DFT results

Calculations on Al2O3/GaN(0001) with F_N near the interface (0.4 Å inside GaN from interface 1, Al2O3/GaN on the (0001) Ga face) with HSE06 hybrid DFT (remark: one site in one model; a metastable level; this method missed its lab check) yield a (+2/+1) charge transition level above the VBM of GaN of 2.59 eV.